Calculated properties

Compound  Space group  Case  Method  Remark  Spin-up minus spin-down electron count in the atom's Voronoi cell [electrons]
monoclinic HfO2  P21/c  Ba on Hf's site next to interstitial F, charge 0, spin 1/2, about C1 symmetry, nucleus: Hf with 7 O at 2.05 to 2.26 Å, 2.23 Å from the atom with the most spin  PBEsol on HSE06 geometries  a lower, rearranged state exists  -0.006